monoclinic K₄NpO₂(SO₄)₂Cl (space group P2/c, No. 13)
functional: r2SCAN
Np-projected spin moment magnitude from a calculation with spin-orbit coupling: 1.47 Bohr magnetons
total spin magnetic moment with spin-orbit coupling: 1.90 μB per formula unit

tetragonal VIrAl₂ (space group P4/mmm, No. 123)
functional: r2SCAN
V-projected spin moment magnitude from a calculation with spin-orbit coupling: 1.92 Bohr magnetons

tetragonal MnPt₅ (space group P4/mmm, No. 123)
functional: r2SCAN
Mn-projected spin moment magnitude from a calculation with spin-orbit coupling: 3.90 Bohr magnetons

triclinic Li₂PbNpCl₈ (space group P-1, No. 2)
functional: r²SCAN+U
Np-projected spin moment magnitude from a calculation with spin-orbit coupling: 2.72 Bohr magnetons
total spin magnetic moment with spin-orbit coupling: 2.87 μB per formula unit

tetragonal Ba₄InTe₅ (space group I4, No. 79)
functional: r²SCAN+rVV10
In-projected spin moment magnitude from a calculation with spin-orbit coupling: 0.19 Bohr magnetons

trigonal NaTl₃Mn₂Cl₈ (space group P-3m1, No. 164)
functional: r²SCAN+U+rVV10
Mn-projected spin moment magnitude from a calculation with spin-orbit coupling: 4.27 Bohr magnetons

RbPbCrCl6 (space group P312)
functional: r²SCAN+U+rVV10
Cr-projected spin moment magnitude from a calculation with spin-orbit coupling: 2.74 Bohr magnetons

CsRbOs2O8 (space group C2/m)
functional: r²SCAN+rVV10
Os-projected spin moment magnitude from a calculation with spin-orbit coupling: 0.31 Bohr magnetons
total spin magnetic moment with spin-orbit coupling: 1.95 μB per formula unit

monoclinic NaUI₆ (space group C2, No. 5)
functional: r²SCAN+U
U-projected spin moment magnitude from a calculation with spin-orbit coupling: 1.41 Bohr magnetons

monoclinic HfMnAu₆ (space group C2/m, No. 12)
functional: r2SCAN
Mn-projected spin moment magnitude from a calculation with spin-orbit coupling: 4.35 Bohr magnetons
total spin magnetic moment with spin-orbit coupling: 4.39 μB per formula unit

Rb2NaUF8 (space group I-4m2)
functional: r²SCAN+U
U-projected spin moment magnitude from a calculation with spin-orbit coupling: 0.77 Bohr magnetons
total spin magnetic moment with spin-orbit coupling: 0.90 μB per formula unit

Yb2FeAl3 (space group R-3m)
functional: r2SCAN
Fe-projected spin moment magnitude from a calculation with spin-orbit coupling: 2.85 Bohr magnetons
total spin magnetic moment with spin-orbit coupling: 2.63 μB per formula unit

trigonal KCaNpBr₆ (space group P-31c, No. 163)
functional: r²SCAN+U
Np-projected spin moment magnitude from a calculation with spin-orbit coupling: 3.65 Bohr magnetons
total spin magnetic moment with spin-orbit coupling: 3.88 μB per formula unit

MoFePt2 (space group I4/mmm)
functional: r2SCAN
Mo-projected spin moment magnitude from a calculation with spin-orbit coupling: 0.87 Bohr magnetons
Fe-projected spin moment magnitude from a calculation with spin-orbit coupling: 3.08 Bohr magnetons
total spin magnetic moment with spin-orbit coupling: 2.02 μB per formula unit

monoclinic CoRh₂Pt₈ (space group C2/m, No. 12)
functional: r2SCAN
Co-projected spin moment magnitude from a calculation with spin-orbit coupling: 2.30 Bohr magnetons
Rh-projected spin moment magnitude from a calculation with spin-orbit coupling: 0.71 Bohr magnetons
Pt-projected spin moment magnitude from a calculation with spin-orbit coupling: 0.27 Bohr magnetons
total spin magnetic moment with spin-orbit coupling: 5.69 μB per formula unit

tetragonal ScCo₄Sn₄Ge₂ (space group I-42m, No. 121)
functional: r2SCAN
Co-projected spin moment magnitude from a calculation with spin-orbit coupling: 0.31 Bohr magnetons
total spin magnetic moment with spin-orbit coupling: 1.17 μB per formula unit